CaFeP2O7 [P21/c] was studied in r2SCAN+U, where its electron density-of-states effective mass equals 14 m_0, its effective density of states in the conduction band at room temperature equals 1.3e+21 cm⁻³, its splitting between the lowest CB and the next like-spin CB equals 0.05 eV, its hole effective mass m_p* equals 19 m_0, its m_dh* equals 12 m_0 and its valence-band effective DOS at room temperature equals 1.1e+21 cm⁻³.

Within r2SCAN+rVV10, RaTe2 [#140] is found to have an electron density-of-states effective mass of 1.5 m_0, an effective density of states in the conduction band at room temperature of 4.5e+19 cm⁻³, an energy of the next conduction band above the lowest one of 0.61 eV, a hole effective mass m_p* of 0.48 m_0, a m_dh* of 0.64 m_0 and a valence-band effective DOS at room temperature of 1.3e+19 cm⁻³.

C20H28NiS6 [#2] was studied in r2SCAN+rVV10, where its electron density-of-states effective mass equals 4.1 m_0, its effective density of states in the conduction band at room temperature equals 2.1e+20 cm⁻³, its energy of the next conduction band above the lowest one equals 1.17 eV, its hole effective mass m_p* equals 3.6 m_0, its m_dh* equals 5.3 m_0 and its valence-band effective DOS at room temperature equals 3.1e+20 cm⁻³.

C14H11ClN4O2S [#2] was studied in r2SCAN+rVV10, where its electron density-of-states effective mass equals 6.8 m_0, its effective density of states in the conduction band at room temperature equals 4.4e+20 cm⁻³, its energy of the next conduction band above the lowest one equals 0.06 eV, its hole effective mass m_p* equals 17 m_0, its m_dh* equals 14 m_0 and its valence-band effective DOS at room temperature equals 1.3e+21 cm⁻³.

Within DFT (r2SCAN), RbTiNbO5 [#62] is found to have an electron density-of-states effective mass of 2.9 m_0, an effective density of states in the conduction band at room temperature of 1.2e+20 cm⁻³, an energy of the next conduction band above the lowest one of 0.00 eV, a hole effective mass m_p* of 6.8 m_0, a m_dh* of 16 m_0 and a valence-band effective DOS at room temperature of 1.5e+21 cm⁻³.

Within r2SCAN+U, Cs2UI5Cl [#107] is found to have an electron density-of-states effective mass of 20 m_0, an effective density of states in the conduction band at room temperature of 2.2e+21 cm⁻³, a splitting between the lowest CB and the next like-spin CB of 0.30 eV, a hole effective mass m_p* of 7.6 m_0, a m_dh* of 7.4 m_0 and a valence-band effective DOS at room temperature of 5e+20 cm⁻³.

Cs2VTe2Se [C2/m] was studied in r2SCAN+rVV10, where its electron density-of-states effective mass equals 2.7 m_0, its effective density of states in the conduction band at room temperature equals 1.1e+20 cm⁻³, its splitting between the lowest CB and the next like-spin CB equals 0.03 eV, its hole effective mass m_p* equals 8.3 m_0, its m_dh* equals 8.6 m_0 and its valence-band effective DOS at room temperature equals 6.4e+20 cm⁻³.

Fe4O3F5 [#7] was studied in r2SCAN+U, where its electron density-of-states effective mass equals 32 m_0, its effective density of states in the conduction band at room temperature equals 4.6e+21 cm⁻³, its splitting between the lowest CB and the next like-spin CB equals 0.19 eV, its m_dh* equals 22 m_0, its valence-band effective DOS at room temperature equals 2.5e+21 cm⁻³ and its ΔE to next VB (same spin) equals 1.15 eV.

vacancy-ordered double perovskite Rb2RuCl6 was studied in r2SCAN+rVV10, where its electron density-of-states effective mass equals 3.3 m_0, its effective density of states in the conduction band at room temperature equals 1.5e+20 cm⁻³, its splitting between the lowest CB and the next like-spin CB equals 0.00 eV, its energy separation to the opposite-spin conduction band minimum equals 1.21 eV, its hole effective mass m_p* equals 5.8 m_0 and its m_dh* equals 8.7 m_0.

Within DFT (r2SCAN), Rb2MoO2F4 [#36] is found to have an electron density-of-states effective mass of 30 m_0, an effective density of states in the conduction band at room temperature of 4.1e+21 cm⁻³, an energy of the next conduction band above the lowest one of 0.00 eV, a hole effective mass m_p* of 12 m_0, a m_dh* of 19 m_0 and a valence-band effective DOS at room temperature of 2.1e+21 cm⁻³.

Within r2SCAN+rVV10, C18H15BrF3NO [#1] is found to have an electron density-of-states effective mass of 2.9 m_0, an effective density of states in the conduction band at room temperature of 1.3e+20 cm⁻³, an energy of the next conduction band above the lowest one of 0.05 eV, a hole effective mass m_p* of 5.8 m_0, a m_dh* of 6.5 m_0 and a valence-band effective DOS at room temperature of 4.1e+20 cm⁻³.

Within r2SCAN+U, RaNiOsO6 [#149] is found to have an electron density-of-states effective mass of 1.1 m_0, an effective density of states in the conduction band at room temperature of 2.9e+19 cm⁻³, a splitting between the lowest CB and the next like-spin CB of 0.33 eV, a hole effective mass m_p* of 7.6 m_0, a m_dh* of 11 m_0 and a valence-band effective DOS at room temperature of 9.3e+20 cm⁻³.